Compound  Space group  Theory  Result
MgSn3As2Br2  P-3m1  PET-MAD, harmonic, on a structure that the potential relaxed and DFT didn't  MLIP-predicted lowest ω_opt(Γ) (< 0 if imaginary) 3 cm⁻¹; highest zone-centre mode wavenumber from an ML force field neglecting LO/TO splitting 316 cm⁻¹; phonon ω_min over cell-doubling q (ML potential, < 0 if imaginary) 1 cm⁻¹; wavenumber of the largest imaginary mode from a machine-learned force field (written as negative, 0 if absent) 0 cm⁻¹; highest phonon frequency from a machine-learned interatomic potential 316 cm⁻¹; ⟨ω_ph⟩ (ML potential) 116 cm⁻¹
SrY2Te4  C2/m  a learned potential, harmonic, on a structure that the potential relaxed and DFT didn't  MLIP-predicted lowest ω_opt(Γ) (< 0 if imaginary) 62 cm⁻¹; highest zone-centre mode wavenumber from an ML force field neglecting LO/TO splitting 196 cm⁻¹; phonon ω_min over cell-doubling q (ML potential, < 0 if imaginary) 25 cm⁻¹; wavenumber of the largest imaginary mode from a machine-learned force field (written as negative, 0 if absent) 0 cm⁻¹; highest phonon frequency from a machine-learned interatomic potential 208 cm⁻¹; ⟨ω_ph⟩ (ML potential) 110 cm⁻¹
Ga2Te  C2/m  PET-MAD, harmonic, on a structure that the potential relaxed and DFT didn't  MLIP-predicted lowest ω_opt(Γ) (< 0 if imaginary) 3 cm⁻¹; highest zone-centre mode wavenumber from an ML force field neglecting LO/TO splitting 283 cm⁻¹; phonon ω_min over cell-doubling q (ML potential, < 0 if imaginary) 1 cm⁻¹; wavenumber of the largest imaginary mode from a machine-learned force field (written as negative, 0 if absent) 0 cm⁻¹; highest phonon frequency from a machine-learned interatomic potential 283 cm⁻¹; ⟨ω_ph⟩ (ML potential) 134 cm⁻¹
CuInAlTe4  C222_1  PET-MAD, harmonic, on a structure that the potential relaxed and DFT didn't  MLIP-predicted lowest ω_opt(Γ) (< 0 if imaginary) 7 cm⁻¹; highest zone-centre mode wavenumber from an ML force field neglecting LO/TO splitting 343 cm⁻¹; phonon ω_min over cell-doubling q (ML potential, < 0 if imaginary) -2 cm⁻¹; highest phonon frequency from a machine-learned interatomic potential 343 cm⁻¹
YGaO2  P3m1  PET-MAD, harmonic, on a structure that the potential relaxed and DFT didn't  MLIP-predicted lowest ω_opt(Γ) (< 0 if imaginary) 11 cm⁻¹; highest zone-centre mode wavenumber from an ML force field neglecting LO/TO splitting 752 cm⁻¹; phonon ω_min over cell-doubling q (ML potential, < 0 if imaginary) -76 cm⁻¹; wavenumber of the largest imaginary mode from a machine-learned force field (written as negative, 0 if absent) -76 cm⁻¹; highest phonon frequency from a machine-learned interatomic potential 752 cm⁻¹
Ba4CoS5  Pmc21  PET-OMat, harmonic, on a structure that the potential relaxed and DFT didn't  MLIP-predicted lowest ω_opt(Γ) (< 0 if imaginary) 11 cm⁻¹; highest zone-centre mode wavenumber from an ML force field neglecting LO/TO splitting 302 cm⁻¹; phonon ω_min over cell-doubling q (ML potential, < 0 if imaginary) 6 cm⁻¹; wavenumber of the largest imaginary mode from a machine-learned force field (written as negative, 0 if absent) 0 cm⁻¹; highest phonon frequency from a machine-learned interatomic potential 302 cm⁻¹; ⟨ω_ph⟩ (ML potential) 138 cm⁻¹
ScZn2Ge3  P3m1  PET-MAD, harmonic, on a structure that the potential relaxed and DFT didn't  MLIP-predicted lowest ω_opt(Γ) (< 0 if imaginary) 6 cm⁻¹; highest zone-centre mode wavenumber from an ML force field neglecting LO/TO splitting 281 cm⁻¹; phonon ω_min over cell-doubling q (ML potential, < 0 if imaginary) -69 cm⁻¹; wavenumber of the largest imaginary mode from a machine-learned force field (written as negative, 0 if absent) -69 cm⁻¹; highest phonon frequency from a machine-learned interatomic potential 289 cm⁻¹
cesium tetrabromomanganate(II) (Cs2MnBr4)  P4_2/nnm  PET-OMat, harmonic, on a structure that the potential relaxed and DFT didn't  MLIP-predicted lowest ω_opt(Γ) (< 0 if imaginary) 4 cm⁻¹; highest zone-centre mode wavenumber from an ML force field neglecting LO/TO splitting 231 cm⁻¹; phonon ω_min over cell-doubling q (ML potential, < 0 if imaginary) -6 cm⁻¹; highest phonon frequency from a machine-learned interatomic potential 232 cm⁻¹